Calculated properties

With r2SCANh, we obtain for RbNa2AgO2 (space group I4/mmm) a calculated smallest direct gap of 3.415 eV.